Computed values

r2SCAN ΔSCF on r2SCAN+rVV10 geometries predicts that an O atom (in C4H10AlO4; bonded to 2 O) of the adsorbed product of the step O-AlMe(OiPr)* + O3 → O-Al(OiPr)(CH2-OOOH)* (earlier: AlMe2(OiPr) monomer binds at O-H and loses Me as CH4) on α-cristobalite SiO2(101) with 4.9 single silanols per nm² (coverage 0.61 per nm²) (remark: not checked against measurements; the product may have lower forms) has an initial-state part of the O 1s shift (relative to O bonded to 2 O in gaseous O3) of -4.06 eV.